DFT results

yttrium gallium aluminum nitride (YGa$_2$AlN$_4$) in C2/m was studied in r2SCAN meta-GGA, where its mean distance from the Ga site to its 6 nearest neighbours equals 2.219 Å.

Within HSE06 hybrid DFT, Ga$_2$SnGeO$_7$ in Cm is found to have a mean distance from the Ga site to its 6 nearest neighbours of 2.125 Å.